With HSEsol, we obtain for CaCd15Zn16Se32 [No. 119] a volume of 25.2 Å³ per atom.
With DFT-HSE06, we obtain for MgBe2Se3 [No. 36] a computed least direct gap of 4.47 eV and a computed band gap with spin-orbit coupling of 4.23 eV.